First-principles data

[RPBE] FeNiAs4 in R-3m, (11-20) surface, 4.1 Å film (remark: doubtful): work function = 4.60 eV
[DFT (PBEsol)] orthorhombic Ge3Si2C(100) in Imm2, 7.2-Å-thick slab: work function = 4.70 eV
[PET-OMat-S (machine-learned potential)] monoclinic Y3ThP8 in Pm: volume = 19.7 Å³/atom
[PBE+D3(BJ)] rhombohedral WSTe in R3m, nanosheet, N = 4 layers (remark: doubtful): work function = 3.02 eV
[DFT (PBE)] PdSe2 in Pa-3, (001) surface, 12.4 Å film: mean distance to the nearest neighbour = 2.478 Å, distance between the film's outermost nuclei = 11.05 Å, shortest distance between two atoms = 2.409 Å
[DFT (PBEsol)] ordered GaTe0.5S0.5, nanosheet (remark: doubtful): ionization energy = 5.46 eV
[DFT (r2SCAN)] bcc Na: density of states within about 0.4 eV of the Fermi level = 0.446 states/eV per atom
[DFT (PBE)] body-centered cubic K(111), 7.6-Å-thick slab: surface energy = 0.13 J/m2; vs experiment: K (Im-3m): mean surface energy = 0.12 J/m²